According to rev-vdW-DF2, the reaction Ti(N(CH3)2)2(NH)Cl* → Ti(N(CH3)2)2(NH)* + Cl* on N/Ti-terminated TiN(100) (remark: this method puts whole depositions too far uphill) has a surface reaction energy ΔE, each adsorbate in its own cell of 0.91 eV.
At the RPBE//rev-vdW-DF2 level, fluorine transfer to the surface (MoF<sub>6</sub>* → MoF<sub>5</sub>* + F*) on tetragonal MoSi<sub>2</sub>(112) with Si termination and an initial F adatom density of 9.7 nm⁻² (1.24 nm² cell) (remark: the barrier may be too high, as the path starts above the reactants' lowest state; the surface itself rearranges; the layer rearranges into a higher form than its reference, and a lower one may exist; may include a further rebuilding of the surface; any barrier to entering the layer is left out; the top lies below the separated reactants or products) shows a transition-state level on the energy profile, with the gas-phase reactant as zero of 0.44 eV.
At the HSE06 level, oxygen vacancy with incorporated fluorine near the interface between amorphous HfO<sub>2</sub> and the amorphous InGa<sub>3</sub>Zn<sub>2</sub>O<sub>8</sub> beneath it (5.8 Å into the amorphous HfO2 from interface 1) (remark: one site in one model; shallow levels aren't counted) shows a stable defect charge from VBM to CBM of amorphous InGa<sub>3</sub>Zn<sub>2</sub>O<sub>8</sub> of 1 e.
According to harmonic transition-state theory on rev-vdW-DF2, the reaction CHC(CF3)O* → CF3CO* + CH* on Ir(211) (remark: this method missed its lab check on barriers) has a log10 of the forward rate coefficient in s⁻¹ at 200 °C of 4.3, a log10 of the forward rate coefficient in s⁻¹ at 300 °C of 5.9, a log10 of the forward rate coefficient in s⁻¹ at 400 °C of 7.0 and a log10(k<sub>rev</sub>/s⁻¹) at 300 °C, per site at unit coverages of 0.5.
According to r2SCAN+rVV10, P42/nmc-phase ZrO<sub>2</sub> whose cation sites are 6.25% La and whose O sites are 1.56% vacant, the vacancies compensating the dopant (clamped to the polar phase's (001) plane at -2% biaxial strain, in its own lowest orientation, one quasi-random Zr30La2O63 cell) has a mean q<sub>B</sub>(La) of 2.14 e, a mean q<sub>B</sub>(Zr) of 2.69 e and a mean q<sub>B</sub>(O) of -1.35 e.
At the optB88-vdW//rev-vdW-DF2 level, CH<sub>2</sub>NC on the mixed cobalt/silicon-terminated CoSi (100) surface (remark: the same calculation in rev-vdW-DF2 missed its lab check) shows a formation energy relative to CH<sub>4</sub>(g), NH<sub>3</sub>(g) and H<sub>2</sub>(g) of 3.03 eV.
At the r2SCAN level, the Σ17(530)[001] STGB in diamond-cubic C shows a largest cavity radius, center to nearest nucleus of 1.67 Å.
At the HSE06 on r2SCAN+rVV10 geometries level, Pca21-phase Hf<sub>0.5</sub>Zr<sub>0.5</sub>O<sub>2</sub> doped with 6.25% Gd and 3.12% Si (cation-site basis) and containing 1.56% compensating O vacancies (O-site basis) (stress-free, one quasi-random Zr15Hf14Gd2SiO63 cell, uniform polarization reversal with oxygen crossing the cation planes, through Pbcm) (remark: not checked against measurements) shows a ferroelectric switching energy barrier of 163.9 meV per formula unit.